Within r²SCAN, Cd₂TaN₃ [C2/m, monoclinic] is found to have a ⟨d_NN⟩ (Cd site, 6-fold coordination) of 2.447 Å.